Simulation summary

an optimally tuned hybrid (PBE-based) predicts that KMgBe3F9 (space group P-6c2, #188) has a computed excess of the least direct gap over the band gap, by the optimally tuned hybrid of 0.12 eV, a tuned share of exact exchange at short range of 49.5 % and a spread of the Wannier function that it's tuned on of 0.54 Å².
r2SCAN predicts that NiAlGe (space group I4/mmm) has a density of 5.89 g/cm³, an energy above competing phases of 136 meV/atom, a cohesive energy of 4.36 eV/atom and a states at Fermi level of 0.34 per eV per atom.
r²SCAN+rVV10 gives CsTaI6 (space group C2/c, #15) a magnetic moment of 0.00 μB/atom.
r²SCAN+rVV10 gives K2FeGaO4 (space group P1, #1) a magnetic moment of 0.00 μB/atom.
r2SCAN gives ScZr6In (space group P-6m2, #187) a density of 6.37 g/cm³, an energy above competing phases of 46 meV/atom, a cohesive energy of 5.19 eV/atom and a states at Fermi level of 0.48 per eV per atom.
r2SCAN gives CuSbCl4 (space group I4_1/a, #88) a volume of 22.6 Å³/atom.
r2SCAN gives K2PdP2 (space group Cmcm, #63) a shear modulus of 14 GPa and a Young's modulus of 34 GPa.
r2SCAN gives LaTiOsO6 (space group F-43m) a density of 6.86 g/cm³, a cohesive energy of 6.33 eV/atom and a states at Fermi level of 0.101 per eV per atom.
G0W0@r²SCAN, before the exciton gives RbGeH3 (space group P21/m) a computed band gap by G0W0, before the exciton of 4.33 eV.
PBE predicts that TiTaOs2 (space group Fm-3m, #225) has a volume of 15.5 Å³/atom.
r2SCAN gives LiMg2AlO4 (space group I4/mmm, #139) a volume of 8.6 Å³/atom.
r²SCAN+rVV10 predicts that Rb3Cu3Sb2 (space group R-3m, #166) (nonmagnetic calculation) has a density of 4.74 g/cm³ and a cohesive energy of 2.81 eV/atom.
HSE06 predicts that LiMnCl3 (space group C2/m, #12) has a narrowing of the HSE06 gap on aligning the spins of 0.46 eV and a HSE06 gap with parallel spins of 4.68 eV.
r²SCAN+rVV10 gives cubic Na3Sb (space group Fm-3m, #225) a density of 3.09 g/cm³, an energy above competing phases of 15 meV/atom and a cohesive energy of 2.09 eV/atom. As measured, Na3Sb (P63/mmc) has a density of 2.69 g/cm³ (X-ray density).
r²SCAN+rVV10 gives Tl3InS4 (space group P-3m1) a magnetic moment of 0.00 μB/atom.
r2SCAN gives LuTaN (space group P4/nmm, #129) (nonmagnetic calculation) a volume of 15.0 Å³/atom.